DFT results

MgAg2TiS4 in I-4, P_S defect, 1 in 16 by DFT-r2SCAN => net spin magnetization integrated over the cell 1 Bohr magnetons, highest spin moment of any atom 0.295 Bohr magnetons
wurtz-stannite AgCd2GaS4, Cu_Cd defect, 1 in 8 by DFT-PBEsol (remark: doubtful) => net spin magnetization integrated over the cell 0.212 Bohr magnetons, highest spin moment of any atom 0.057 Bohr magnetons
BaPb2S3 in P-3m1, P_S defect (next to 3 Ba and 3 Pb), 8.33% P by N12 (remark: doubtful: the moment doesn't fit the electron count, so bands are partly filled on this k-mesh) => net spin magnetization integrated over the cell 0.667 Bohr magnetons, highest spin moment of any atom 0.088 Bohr magnetons
calciotantite (CaTa4O11), Zr_Ta defect (site 2 of 2), 1 in 8 by DFT-r2SCAN => net spin magnetization integrated over the cell 1 Bohr magnetons, highest spin moment of any atom 0.410 Bohr magnetons
hafnon (hafnium orthosilicate), C_O defect, 1 in 24 by DFT-r2SCAN => net spin magnetization integrated over the cell 2 Bohr magnetons, highest spin moment of any atom 0.781 Bohr magnetons
LaY3O6 in R3, V_Y (q = 0) defect (site 1 of 3), 30-atom cell by DFT-PBEsol => net spin magnetization integrated over the cell 3 Bohr magnetons, highest spin moment of any atom 0.487 Bohr magnetons
nickel(II) tungstate in P2/c, Ru_Ni defect, 1 in 4 by DFT-r2SCAN (remark: not the ground state) => net spin magnetization integrated over the cell 6 Bohr magnetons, highest spin moment of any atom 1.665 Bohr magnetons
Rb2FeSe2O6 in R-3m, In_Fe defect, 1 in 4 by DFT-PBEsol => net spin magnetization integrated over the cell 11 Bohr magnetons, highest spin moment of any atom 3.307 Bohr magnetons
ferroelectric lithium metatantalate, Te_Ta defect, 12.5% Te by r2SCAN+D3(BJ) (remark: doubtful) => net spin magnetization integrated over the cell 0.407 Bohr magnetons, highest spin moment of any atom 0.070 Bohr magnetons
Ba3Ga3Si2NbO14 in P321, H_O defect (site 1 of 3), 7.14% H by PBEsol+SOC (remark: doubtful) => net spin magnetization integrated over the cell 0.040 Bohr magnetons, highest spin moment of any atom 0.037 Bohr magnetons
CsKSeF6 in P312, Se_i (q = 0) defect, 27-atom cell by DFT-PBEsol => net spin magnetization integrated over the cell 2 Bohr magnetons, highest spin moment of any atom 1.381 Bohr magnetons
In7AlP4As4 in Cmm2, V_P (q = 0) defect (next to 4 In), 32-atom cell by DFT-r2SCAN (remark: doubtful) => net spin magnetization integrated over the cell 0.333 Bohr magnetons, highest spin moment of any atom 0.035 Bohr magnetons
WPt14Pd in P4/mmm, Ni_Pt defect (site 1 of 5), 1 in 28 by DFT-PBEsol (remark: doubtful) => net spin magnetization integrated over the cell 1.109 Bohr magnetons
MgHgI2 in P6_3/mmc, V_I (q = 0) defect, 32-atom cell by DFT-r2SCAN => net spin magnetization integrated over the cell 1 Bohr magnetons, highest spin moment of any atom 0.077 Bohr magnetons
Ta2VO6 in C2/m, Vac_Ta (q = 0) defect, 36-atom cell by DFT-r2SCAN => net spin magnetization integrated over the cell 7 Bohr magnetons, highest spin moment of any atom 1.601 Bohr magnetons
Mn2SCl2 in C2/m, V_S (q = 0) defect, 30-atom cell by optB88-vdW => net spin magnetization integrated over the cell 0.000 Bohr magnetons, highest spin moment of any atom 4.451 Bohr magnetons
alpha-beryllia, P_O defect, 6.25% P by DFT-PBEsol => net spin magnetization integrated over the cell 1 Bohr magnetons, highest spin moment of any atom 0.296 Bohr magnetons
CaY2Se4 in P2/m, Ca_i (q = 0) defect, 28-atom cell by SOGGA11-X (remark: doubtful) => net spin magnetization integrated over the cell 0.000 Bohr magnetons
Al3PAs2 in Pm, V_As (q = 0) defect (site 3 of 4), 48-atom cell by MS1 => net spin magnetization integrated over the cell 0.998 Bohr magnetons, highest spin moment of any atom 0.094 Bohr magnetons
anatase titania in I4_1/amd, Mg_Ti defect, 1 in 10 by DFT (LDA) (remark: doubtful: the moment doesn't fit the electron count, so bands are partly filled on this k-mesh) => net spin magnetization integrated over the cell 1.468 Bohr magnetons, highest spin moment of any atom 0.109 Bohr magnetons
Sr2B2S5 in P1, V_Sr (q = 0) defect (10-fold site), 36-atom cell by vdW-DF2 => net spin magnetization integrated over the cell 0.000 Bohr magnetons, highest spin moment of any atom 0.001 Bohr magnetons
chromium oxytrifluoride in P4_1, vanadium at the chromium position, 1 in 8 by DFT (LDA) => net spin magnetization integrated over the cell 5.009 Bohr magnetons, highest spin moment of any atom 1.133 Bohr magnetons
Sr2ScNbO6 in C2/m, neutral Sr vacancy, 30-atom cell by HLE16 => net spin magnetization integrated over the cell 2 Bohr magnetons, highest spin moment of any atom 0.416 Bohr magnetons
K2SnSeTe in P-1, As_Se defect, 1 in 6 by DFT-PBEsol (remark: doubtful) => net spin magnetization integrated over the cell 0.269 Bohr magnetons, highest spin moment of any atom 0.022 Bohr magnetons